First-principles data

ScTi2Ga4 (space group I4/mmm, No. 139) | MS-PBEl | density of states within about 0.4 eV of the Fermi energy: 0.757 states/eV per atom
gamma-Ge3N4 (space group Fd-3m), Na substituting for Ge (6-fold site), 1 in 12 | r2SCAN+rVV10 | total spin moment ms of the cell: 3 μ_B | largest local spin magnetic moment μ_spin: 0.404 μ_B